| Crystal | Space group | Theory | E_f [eV/atom] |
|---|---|---|---|
| triclinic MoSi6PSe8S8 | P1 | r2SCAN+rVV10 | -0.48 |
| ω-Zr | P6/mmm | r2SCAN | 0.00 |
| orthorhombic Nb3Cl7 | Cmce | r2SCAN+rVV10 | -1.60 |
| Pd2AuAl | P4/nmm | r2SCAN | -0.62 |
| rhombohedral La2BaO4 | R-3m | r2SCAN+rVV10 | -3.48 |
| cubic Al2PtNi | Fm-3m | r2SCAN | -0.85 |
| rhombohedral Zn4CuLaSr3Na2Si5 | R3m | r2SCAN+rVV10 | -0.43 |
| Mo3As5Te2 | I4/mmm | r2SCAN+rVV10 | -0.24 |